DFT results

With r2SCAN+rVV10, we obtain for L21 AlCo₂Hf a density of electronic states g(E) within roughly 0.4 eV on either side of the Fermi level of 0.352 states/eV per atom, a spin polarisation in the vicinity of the Fermi level of 75.45 % and a maximum site-projected spin moment of 0.762 Bohr magnetons. With r2SCAN+SOC, we obtain for AlCu₂Ba(10-10) surface (space group P6₃/mmc, no. 194) (thickness t = 7.4 Å) a density of electronic states g(E) within roughly 0.2 eV on either side of the Fermi level of 0.519 states/eV per atom. Calculations on a slab cut parallel to the (110) plane of Ti₂HfSe (around 10 Å in thickness, indices relative to the ordered structure's axes, outermost Ti exchanged for Mo) with mTASK yield an electron work function of 2.77 eV. With HSE06, we obtain for ordered Cs₀.₈K₀.₂H(11-20) surface (space group R-3m, no. 166) (thickness t = 8.6 Å) an E_vac − E_CBM of 0.71 eV. Calculations on AuFeF6 (space group P-1) with rev-vdW-DF2 yield an atomic volume of 13.6 A^3/atom. With r2SCAN, we obtain for Sc₆SiSe₅(010) surface (space group C2/m, no. 12) (thickness t = 11.5 Å) a density of electronic states g(E) within roughly 0.2 eV on either side of the Fermi level of 0.584 states/eV per atom. Calculations on ordered YSc₁.₅Ga₀.₅N₃(100) surface (space group C2/m, no. 12) (thickness t = 20.6 Å) with HISS yield an E_vac − E_CBM of 1.83 eV. Calculations on a neutral P-on-As antisite (site 2 of 2) in Ga₆NP₃As₂ (space group Pm, no. 6) (supercell size: 24 atoms) with r2SCAN yield a mean outward relaxation of the nearest neighbours around the defect of -0.052 Å and a maximum host-atom displacement of 0.054 Å.